First-principles data

| Crystal | Symmetry | Theory | Result |
|---|---|---|---|
| Ir8Lu | I4/mmm, tetragonal | PBE | total magnetic moment per atom 0.00 μ_B/atom |
| Rb3AsSe4 | Pnma | r2SCAN+rVV10 | crystallographic density Dx 3.97 g/cc; E_hull (compound itself excluded from the hull) -36 meV per atom; cohesion energy 3.03 eV per atom |
| Li2MnSnO4 | I-4m2 | r2SCAN+U | largest site-resolved magnetic moment 4.17 μB; magnetization 0.00 T; FM stabilisation energy against the most favourable competing order -37 meV per magnetic atom |
| ScBC | P63/mmc | rev-vdW-DF2 | crystallographic density Dx 4.23 g/cc; E_hull (compound itself excluded from the hull) -11 meV per atom; density of states at the Fermi energy 0.11 per eV per atom |